Computed values

the gas-phase ion-pair formation e⁻ + ScMe2(OH) → ScMe(OH)⁺ + CH3⁻ + e⁻ was studied in r2SCAN-D4//ωB97X-D3(BJ) (remark: not checked against measurements), where its thermochemical onset at 0 K equals 8.76 eV.